DFT results

Q: What does HSE06 give for oxygen interstitial (O_i) in low-density amorphous InGaZnO4, density 5.24 g/cc (at a site where it rests at charge 0 as a peroxide ion, with O bonded to In at 2.15 Å, In at 2.43 Å, and O bonded to In at 2.15 Å, In at 2.23 Å, Fermi level at the conduction band minimum, against ½O2) (remark: a learned potential made the glass; not checked against measurements, and a related check on crystals missed; a single hole may be bound too weakly; one site in one model; includes a lasting rearrangement of the glass)?
A: The charged-state formation energy (q = -1) is 0.19 eV.

Q: What does RPBE give for an iridium vacancy on the (111) face of fcc iridium (in a larger cell of 150 sites, ideal cut) (remark: not checked against measurements)?
A: The E^f with respect to bulk is 1.64 eV.

Task: estimate the r2SCAN result for a substitutional fluorine impurity (F_O) in amorphous In-Ga-Zn-O of composition In:Ga:Zn = 1:1:2 (at an O site originally bonded to Zn at 1.88 Å, Zn at 1.88 Å, In at 2.08 Å, Fermi level at the conduction band minimum, against ½F2 and ½O2) (remark: a learned potential made the glass; not checked against measurements; one site in one model; may include the glass's own relaxation; in a larger cell the conduction band may take its electrons; includes a lasting rearrangement of the glass).
Answer: charged-state formation energy (q = -1) 0.59 eV

Q: What does RPBE//rev-vdW-DF2 give for SiCl adsorbed on Rh(111) (remark: the same calculation in rev-vdW-DF2 missed its lab check)?
A: The formation energy relative to SiH4(g), HCl(g) and H2(g) is -2.30 eV.

Task: estimate the rev-vdW-DF2 result for CH3CH2CH adsorbed at the (011) face of PtSi with Si termination (axis convention b < a < c) (remark: this method missed its lab check).
Answer: formation energy w.r.t. CH4(g) + H2(g) 2.02 eV

Q: What does optB88-vdW//rev-vdW-DF2 give for NH2(ads) on C2H5-precovered Ru(10-15) with a C2H5 areal density of 5.9 × 10^14 cm⁻² (1.35 nm² cell) (remark: the same calculation in rev-vdW-DF2 missed its lab check on clean surfaces; the layer has a lower arrangement that the search missed; the search may have missed a lower arrangement of the layer)?
A: The formation energy w.r.t. NH3(g) + H2(g) is -0.63 eV and the change in adsorption energy relative to the clean surface (positive = weaker binding) is 0.66 eV.

Q: What does RPBE//rev-vdW-DF2 give for CHCHC adsorbed on Mo(321) (remark: the same calculation in rev-vdW-DF2 missed its lab check)?
A: The formation energy w.r.t. CH4(g) + H2(g) is 2.88 eV.

Q: What does optB88-vdW//rev-vdW-DF2 give for W(CH)(ads) on W(110) (remark: the same calculation in rev-vdW-DF2 missed its lab check)?
A: The formation energy relative to W(s), CH4(g) and H2(g) is 1.55 eV.

Q: What does r2SCAN give for O-vacancy defect near the interface of an amorphous ZrO2 film on amorphous Al2O3 (5.6 Å into the amorphous ZrO2 from interface 2, at a site bonded to 3 Zr, Fermi level at the VBM of amorphous ZrO2, against O2 molecules) (remark: one site in one model; a nearby site is lower; a lower state of another sort isn't counted; the defect moves or rebonds away from this site; includes a wider rearrangement of the stack; not converged with the cell's size; a lower structure may be missing; not checked against measurements)?
A: The ΔHf (q = +2) is 0.98 eV.

Q: What does HISS give for an extra H2O (molecular or dissociated to form two hydroxyls) in amorphous In2O3 (at a site beside a void where it rests at charge 0 as two hydroxyls, with O bonded to In at 2.20 Å, In at 2.23 Å, and O bonded to In at 2.20 Å, In at 2.35 Å, In at 2.42 Å, Fermi level at the conduction band minimum, against water vapour) (remark: a learned potential made the glass; not checked against measurements, and a related check on crystals missed; without dispersion; one site in one model)?
A: The charged-state formation energy (q = 0) is -1.29 eV.

Task: estimate the HISS result for a substitutional chlorine impurity (Cl_O) in amorphous In-Ga-Zn-O of composition In:Ga:Zn = 3:2:1 (at an O site originally bonded to Ga at 1.84 Å, In at 2.08 Å, In at 2.11 Å, Fermi level at the conduction band minimum, against ½Cl2 and ½O2) (remark: a learned potential made the glass; not checked against measurements; one site in one model; the ion has left its site, so it's more like an interstitial near a neutral vacancy).
Answer: charged-state formation energy (q = -1) 4.10 eV

Q: What does r2SCAN+rVV10//rev-vdW-DF2 give for atomic H adsorbed on Al-terminated θ-CuAl2(001) precovered with 6.8 CH3 per nm² (1.46 nm² cell) (remark: the same calculation in rev-vdW-DF2 missed its lab check on clean surfaces; the surface itself rearranges)?
A: The formation energy with H2(g) as the reference state is -0.26 eV and the change in adsorption energy relative to the clean surface (positive = weaker binding) is -0.19 eV.

Q: What does RPBE//rev-vdW-DF2 give for cyclo[CH(SiCl2)CHCHCHCH] adsorbed on Si-terminated C49-TiSi2(021) (axes a < c < b) (remark: the same calculation in rev-vdW-DF2 missed its lab check)?
A: The E_f (vs. HCl(g), SiH4(g), CH4(g), H2(g)) is 5.29 eV.

Task: estimate the DD-PBE0 result for a substitutional fluorine impurity (F_O) in amorphous In-Ga-Zn-O of composition In:Ga:Zn = 5:1:6 (mean over sites, Fermi level at the conduction band minimum, against ½F2 and ½O2) (remark: a learned potential made the glass; not checked against measurements; some sites trap no further electrons; some of its traps are shallow in r2SCAN, and may ionise in a larger cell).
Answer: charged-state formation energy (q = -1) 0.26 eV

Task: estimate the HISS result for an O vacancy near the interface of nitrided SiO2 on the polar faces of 4H-SiC (2.3 Å into the amorphous SiO2 from interface 2, the C face, (000-1), of 4H-SiC against nitrided SiO2, at a site bonded to 2 Si, Fermi level at the VBM of 4H-SiC, against O2 molecules) (remark: one site in one model; not converged with the cell's size; not checked against measurements).
Answer: ΔHf (q = +2) 3.24 eV

Q: What does RPBE//rev-vdW-DF2 give for MoO(OH)Br2 adsorbed on Si-terminated Mo3Si(110) (remark: the same calculation in rev-vdW-DF2 missed its lab check)?
A: The formation energy w.r.t. Mo(s) + HBr(g) + H2O(g) + H2(g) is -2.28 eV.

Task: estimate the RPBE//rev-vdW-DF2 result for CHCHCH/CoSi2(111) (Si-terminated, Si precoverage 16.1 nm⁻²) (1.12 nm² cell) (remark: the same calculation in rev-vdW-DF2 missed its lab check on clean surfaces).
Answer: formation energy w.r.t. CH4(g) + H2(g) 4.53 eV and change in adsorption energy relative to the clean surface (positive = weaker binding) 0.39 eV

Q: What does r2SCAN+rVV10//rev-vdW-DF2 give for AlH2(ads) on Al3Ti(110) with Al termination (remark: the same calculation in rev-vdW-DF2 missed its lab check)?
A: The formation energy using bulk aluminum and the gas-phase H2 molecule as references is -0.40 eV.

Task: estimate the HSE06 (relaxed in HSE06) result for F interstitial in an amorphous In-Zn mixed oxide (In:Zn = 1:2 by moles of metal) (at a site where it rests at charge -1 as a fluoride ion, with F bonded to Zn at 2.00 Å, Zn at 2.35 Å, Zn at 2.36 Å, Fermi level at the conduction band minimum, against ½F2) (remark: a learned potential made the glass; not checked against measurements; one site in one model).
Answer: charged-state formation energy (q = -1) -3.18 eV

Q: What does optB88-vdW//rev-vdW-DF2 give for CNH adsorbed at the (011) face of IrSi with Si termination (axis convention b < a < c) (remark: the same calculation in rev-vdW-DF2 missed its lab check)?
A: The formation energy relative to CH4(g), NH3(g) and H2(g) is 1.64 eV.

Q: What does rev-vdW-DF2 give for SiICH3 on Si-terminated h-MoSi2(10-11) (remark: this method missed its lab check)?
A: The E_f (vs. CH4(g), SiH4(g), HI(g), H2(g)) is -1.72 eV.

Task: estimate the r2SCAN result for interstitial H near the interface of Al2O3 on As-terminated In0.5Ga0.5As(001) (9.2 Å into the In0.5Ga0.5As from interface 1, the upper As-terminated (001) face of In0.5Ga0.5As against Al2O3, bonded to 1 As + 1 In at charge +1, bonded to 1 Ga at charge -1, Fermi level at the VBM of In0.5Ga0.5As, against H2 molecules) (remark: one site in one model; not checked against measurements).
Answer: ΔHf (q = +1) 0.84 eV and ΔHf (q = 0) 1.68 eV

Q: What does HSE06 (relaxed in HSE06) give for one N atom replacing one O atom in amorphous Ga-Zn oxide (Ga:Zn atomic ratio 1:1) (at an O site originally bonded to Ga at 1.88 Å, Ga at 1.88 Å, Ga at 1.97 Å, Fermi level at the conduction band minimum, against ½N2 and ½O2) (remark: a learned potential made the glass; not checked against measurements, and a related check on crystals missed; one site in one model)?
A: The charged-state formation energy (q = +1) is 6.12 eV, the charged-state formation energy (q = 0) is 4.37 eV and the charged-state formation energy (q = -1) is 2.97 eV.

Task: estimate the r2SCAN result for interstitial O near the a-SiO2/a-InGaZnO4 interface (6.2 Å into the amorphous InGaZnO4 from interface 2, bonded to 1 In + 1 O + 1 Zn at charge +2, bonded to 2 Ga + 1 In + 1 Zn at charge -2, Fermi level at the VBM of amorphous InGaZnO4, against O2 molecules) (remark: one site in one model; not converged with the cell's size; an unsure charge correction; not checked against measurements).
Answer: ΔHf (q = +2) 0.43 eV